LAK on r2SCAN geometries gives a Zn atom (bonded to 4 O; 3.37 Å from the defect) at an O vacancy holding one H (charge +1; as H on metal; the missing O was bonded to 2 Ga and 1 Zn; nearest metals Ga at 1.7 Å, Ga at 1.8 Å, Zn at 3.4 Å, Ga at 3.9 Å and In at 3.9 Å) in amorphous InGaZnO4 of low density (5.24 g/cm³) (remark: such values missed their lab check; a learned potential made the glass) a quadrupole coupling C_Q of ⁶⁷Zn of 22.9 MHz.
r2SCAN ΔSCF predicts that the (V_Si–H_i) defect complex in α-quartz SiO2 (space group P3221) (charge -3, atom: Si with 5 O at 1.63 to 1.84 Å, 1.8 Å from the defect) (remark: such values missed their lab check; an unsure alignment; the frozen core may make Si's shifts 10 to 20% too large) has a core-level Si 2p binding-energy shift (relative to the perfect crystal) of -2.11 eV and an initial-state part of the Si 2p shift (relative to the perfect crystal) of -1.91 eV.
PBE0-D3(BJ)//ωB97X-D3(BJ) predicts that the gas-phase dissociation SiCl3(dmae) → SiCl3 + dmae (dmae: 2-dimethylaminoethoxo) (remark: not checked against measurements) has a bond dissociation energy at 0 K of 4.70 eV.
ωB97M-V//ωB97X-D3(BJ) gives gaseous FeCpEt(CO) (name: carbonyl(cyclopentadienyl)(ethyl)iron) (remark: a ground state's spin is unsure) a change in the cation's energy on relaxing from the neutral's geometry of -0.22 eV.
r2SCAN+rVV10 gives a shorted SrNbO3(001)/PbZr0.5Ti0.5O3(001)/SrNbO3(001) MFM stack (tetragonal P4mm ferroelectric, NbO2 electrode termination) (17 cation planes thick, ending in PbO, ordered alloy, cubic perovskite SrNbO3 strained to fit the film, abrupt single-domain model, at the interface that the polarization points toward) (remark: not checked against measurements) an areal density of contacts from the film's Pb to the electrode's Sr of 6.3 per nm², a shortest length of contacts from the film's Pb to the electrode's Sr of 4.08 Å and a mean length of contacts from the film's Pb to the electrode's Sr of 4.08 Å.
HSE06 gives wurtzite GaN with Nd on 25% of the cation sites (stress-free, one quasi-random Ga36Nd12N48 cell) (remark: the same calculation in r2SCAN+rVV10 missed its lab check) an optical permittivity perpendicular to c of 5.87 and an optical permittivity along c of 5.89.
scalar-relativistic Hartree-Fock gives the C + Ir system (two neutral atoms in free space) (lowest-energy state found, with respect to the isolated atoms) (remark: not checked against measurements; lacks spin-orbit coupling, which matters here) an interaction energy (0.8 Å apart) of 125.8 eV, an interaction energy (0.9 Å apart) of 69.95 eV, an interaction energy (1 Å apart) of 38.15 eV, an interaction energy (1.1 Å apart) of 19.80 eV, an interaction energy (1.2 Å apart) of 9.199 eV and an interaction energy (1.3 Å apart) of 3.206 eV.
r²SCAN gives the •Si≡O3 defect near the interface of SiO2 on Si-strained Si0.75Ge0.25(001) (3.6 Å into the amorphous SiO2 from interface 2, total charge +1, reaction: Si-H + H on an anion → bare Si + H2) (remark: one path at one site in one model; only H's modes are counted; the same calculation in HSE06 missed its lab check) a zero-point correction to the forward barrier (with hydrogen) of -0.149 eV, a zero-point correction to the forward barrier (with deuterium) of -0.105 eV, a zero-point correction to the reverse barrier (with hydrogen) of 0.011 eV, a zero-point correction to the reverse barrier (with deuterium) of 0.008 eV, a zero-point correction to the reaction energy (with hydrogen) of -0.160 eV and a zero-point correction to the reaction energy (with deuterium) of -0.113 eV.
RPBE ΔSCF on r2SCAN+rVV10 geometries gives a Zr atom (bonded to 4 Cl) of gaseous zirconium tetrachloride (ZrCl4) (molecule in vacuo) (remark: its lab check passed, but lacked some of these elements; its calibration, in a metal, may not carry over; less sure for a transition metal in a compound) a core-level Zr 3d5/2 binding energy (from the vacuum level, calibrated to one measured line) of 188.99 eV.
scalar-relativistic r2SCAN predicts that an isolated pair of neutral Kr and Cs atoms (lowest electronic state found, positive if the Cs end is positive) has a dipole moment (2.2 Å apart) of 0.20 D, a dipole moment (2.4 Å apart) of -0.12 D, a dipole moment (2.6 Å apart) of -0.61 D, a dipole moment (2.8 Å apart) of -1.05 D, a dipole moment (3 Å apart) of -1.36 D and a dipole moment (3.25 Å apart) of -1.57 D.
r2SCAN-D4//PBE0-D3(BJ) gives the gas-phase reaction SeH(NHtBu) → Se + tBuNH2 (remark: not checked against measurements; the products need a change of spin) an activation enthalpy at 298 K (one step) of 130.3 kJ/mol.
CCSD(T)//PBE0-D3(BJ) predicts that the gas-phase reaction BH2(OMe) → BH2 + OMe (remark: not checked against measurements) has a bond dissociation enthalpy at 298 K of 586.8 kJ/mol.